MgSrPdAg (space group No. 160) by SevenNet-0 (machine-learned potential) (remark: without LO-TO splitting) => highest-frequency Γ mode without LO–TO splitting 246 cm-1